{"formula": "Al/Co-terminated CoAl(110) with adsorbed CH3F", "xc": "detailed balance with unit sticking on rev-vdW-DF2", "remark": "this method missed its lab check on binding energies", "base-10 logarithm of the desorption rate constant in s⁻¹ at 200 °C": 12.4, "base-10 logarithm of the desorption rate constant in s⁻¹ at 300 °C": 12.6, "base-10 logarithm of the desorption rate constant in s⁻¹ at 400 °C": 12.7}